{"formula": "Fe₂SrSi₂", "sg": "I4/mmm", "xc": "DFT-PBEsol", "shear modulus G [GPa]": 67, "Young's modulus E [GPa]": 157}
{"formula": "Pt₂IrFe", "sg": "I4/mmm", "xc": "DFT-r2SCAN", "shear modulus G [GPa]": 100, "Young's modulus E [GPa]": 266}
{"formula": "CuPd₂Co₂V₃", "sg": "P4/mmm", "xc": "DFT-PBEsol", "shear modulus G [GPa]": 80, "Young's modulus E [GPa]": 214}
{"formula": "Cu8W3MoTc4O24", "sg": "R-3", "xc": "r2SCAN+U", "shear modulus G [GPa]": 80, "Young's modulus E [GPa]": 215}